Simulation summary

With SOGGA, we obtain for the neutral C interstitial (C_i) in bcc Na (32-atom cell) (remark: doubtful) a DOS near E_F (about ±0.4 eV) of 0.531 states/eV per atom. Calculations on a neutral Mg vacancy (8-fold site) in Mg6IrBi2 in P31m (27-atom cell) with mBEEF yield a DOS near E_F (about ±0.4 eV) of 0.339 states/eV per atom. Calculations on a Co dopant on a Pt site (Co_Pt) (next to 8 Al, 1 Cu, 4 Ni and 1 Pt) in Pt2Ni3CuAl6 in Cm (1 in 6) with r²SCAN+rVV10 yield a DOS near E_F (about ±0.4 eV) of 0.337 states/eV per atom. Calculations on WRuCo2 in P4/mmm with hybrid DFT (HSE06) yield a DOS near E_F (about ±0.4 eV) of 0.306 states/eV per atom.